Calculated properties

KCrTeO6 (space group P312) by DFT (r2SCAN) -> ΔE$_{f}$ -1.55 eV per atom
YbRuB4 (space group Pbam) by DFT (r2SCAN) -> ΔE$_{f}$ -0.62 eV per atom
CsMo$_{2}$O$_{13}$P$_{3}$ (space group P2$_{1}$, no. 4) by r2SCAN+U -> ΔE$_{f}$ -2.35 eV per atom
CuPtPd$_{4}$ (space group P2/m, no. 10) by DFT (r2SCAN) -> ΔE$_{f}$ -0.06 eV per atom